Simulation summary

wurtzite AlN, complex of germanium replacing aluminum and magnesium replacing aluminum, charge -1, spin 1/2, about C1 symmetry, nucleus: Al with 4 N at 1.83 to 1.91 Å, 3.21 Å from the atom with the most spin by DD-PBE0 on HSE06 geometries (remark: this charge is never the stable one; rough, as it's sensitive to the k-mesh; the isotropic part lacks core polarization) => isotropic ²⁷Al hyperfine coupling a 12.8 MHz, axial ²⁷Al hyperfine coupling b (A∥ = a + 2b) 1.40 MHz
alpha-Al$_{2}$O$_{3}$, complex of silicon replacing aluminum and zinc replacing aluminum, charge +1, spin 1/2, about C1 symmetry, nucleus: Al with 6 O at 1.85 to 1.97 Å, 1.86 Å from the atom with the most spin by PBEsol on HSE06 geometries (remark: the isotropic part lacks core polarization) => isotropic ²⁷Al hyperfine coupling a -8.41 MHz, axial ²⁷Al hyperfine coupling b (A∥ = a + 2b) -0.44 MHz